First-principles data

| Crystal | Space group | Functional | Result |
|---|---|---|---|
| AlIn₅Sb₄As₂ | P3m1, No. 156 | r²SCAN50 | calculated smallest direct gap 2.021 eV |
| LaLuZrGa2 | I-4m2 | r²SCAN | lattice constant a 4.474 Å; lattice constant c 12.43 Å; density 7.268 g/cm³; mean distance to the nearest neighbour 2.848 Å; shortest distance from Lu to its first shell of neighbours 2.903 Å; longest distance from Lu to its first shell of neighbours 3.164 Å |
| CoIr₅ | P4/mmm, No. 123 | PET-OMat-S (machine-learned potential) | volume 14 Å³/atom |
| MnTa₅ | P4/mmm, No. 123 | LDA | density of states within about 0.2 eV of the Fermi level 0.890 states/eV per atom |